monoclinic LaYTa2O8 [P2], -0.5% uniaxial strain along [010] | GGA-PBE | distance from La to its farthest first-shell neighbor 2.665 Å